Computed values

CmBO$_{3}$ (space group Pnma)
functional: HSE06 hybrid DFT
computed least direct gap: 5.83 eV
computed band gap with spin-orbit coupling: 5.42 eV

Ca2Zn4GaGe3 (space group P-4m2)
functional: r2SCAN meta-GGA
absorption of a small sphere in water (400 to 700 nm): 10 μm²/μm³
absorption of a small sphere in water (700 to 1350 nm): 6.9 μm²/μm³